Task: estimate the DFT (r2SCAN) result for a tetragonal CeZn₂Al₂(110) slab [I4/mmm, #139].
Answer: WF 3.64 eV

Q: What does DFT (r2SCAN) give for Zr7Ir2Te2 [Imm2]?
A: The average volume per atom is 22.2 Å³ per atom.

Q: What does r²SCAN+rVV10 give for La2WO4(TeO3)2 [C2/c]?
A: The net spin moment is 0.00 Bohr magnetons per atom.

Task: estimate the r²SCANh result for triclinic La₇InAl₇VO₂₄ [P1, #1].
Answer: ΔHf -3.40 eV per atom